{"formula": "TiN(001)/P4mm-PbZr0.5Ti0.5O3(001)/TiN(001) capacitor under short-circuit boundary conditions", "case": "17 cation planes thick, ending in (Zr,Ti)O2, ordered alloy, rock-salt TiN strained to fit the film, abrupt single-domain model", "xc": "r2SCAN+rVV10", "remark": "not checked against measurements", "mean bulk cation–anion polar displacement along the out-of-plane direction [Å]": 0.42}